Simulation summary

| compound | case | theory | remark | average cation Bader charge in cation layer 1 (counted from the positive polar surface) [e] | average cation Bader charge in cation layer 2 (counted from the positive polar surface) [e] | average cation Bader charge in cation layer 3 (counted from the positive polar surface) [e] |
|---|---|---|---|---|---|---|
| substrate-free Hf0.5Zr0.5O2 film with a thickness of 3 cation layers, cut parallel to the (100) plane of the polar Pca21 crystal | polar axis c, Hf and Zr in alternate planes, bare | r²SCAN+rVV10 | not checked against measurements; it may have no barrier to the lower form; only metastable | 2.59 | 2.66 | 2.55 |